Calculated properties

* PdPt5As (palladium platinum arsenide) (P4/mmm, no. 123): DFT-r2SCAN average Pd Bader charge 0.13 e, average Pt Bader charge -0.14 e, average As Bader charge 0.55 e
* Dy2RuB6 (dysprosium ruthenium boride) (Pbam, no. 55): DFT-r2SCAN average Dy Bader charge 1.64 e, average Ru Bader charge -0.01 e, average B Bader charge -0.55 e
* Mg-Ti-Zn compound MgTi4Zn5 (P4/mmm, no. 123): DFT-r2SCAN average Mg Bader charge 1.51 e, average Ti Bader charge 1.03 e, average Zn Bader charge -1.12 e
* Sr3LaP3 (strontium lanthanum phosphide) (P213, no. 198): r2SCAN+rVV10 average Sr Bader charge 1.39 e, average La Bader charge 1.61 e, average P Bader charge -1.92 e